DFT results

amorphous phase of InGaZnO4 (3 K/ps quench), O atom (bonded to 2 In and 2 Zn at 2.04 to 2.19 Å), defect-free, melt-quenched sample 7
functional: r2SCAN with semicore states
remark: such values missed their lab check; a learned potential made the glass
¹⁷O quadrupolar coupling constant C_Q: 1.27 MHz